Calculated properties

LAK on r2SCAN geometries predicts that an O atom (bonded to 1 In, 1 Ga and 2 Zn; 3.09 Å from the defect) at an O vacancy (charge +2; the missing O was bonded to 3 In; nearest metals In at 2.3 Å, In at 2.5 Å, In at 2.7 Å, In at 3.2 Å and Ga at 3.5 Å) in a-InGaZnO₄ (cooling rate 270 K/ps) (remark: such values missed their lab check; a learned potential made the glass) has a ¹⁷O C_Q of -3.12 MHz.